According to HISS, Sc3GeS2 (space group P-3m1) has a density of states within about 0.4 eV of the Fermi energy of 0.266 states/eV per atom.
At the MS1 level, Pb_Al in orthorhombic AlPd₂La₅ (space group Fmmm, #69) (1 in 4) shows a density of states within about 0.4 eV of the Fermi energy of 1.071 states/eV per atom.
According to HSE06, Sn_Sc in hexagonal scandium monotelluride (space group P6₃/mmc, #194) (25% Sn) has a density of states within about 0.4 eV of the Fermi energy of 0.472 states/eV per atom.
At the HISS level, tetragonal Zn₂Rh₄Sc₂B (space group I4/mmm, #139) shows a density of states within about 0.4 eV of the Fermi energy of 0.276 states/eV per atom.